1. Rb2KCu2Cl7 [I4/mmm]: r2SCAN+rVV10 nearest neighbours (Cu–Cl) 2.38 Å, nearest neighbours (Rb–Cl) 3.26 Å, nearest neighbours (K–Cl) 3.32 Å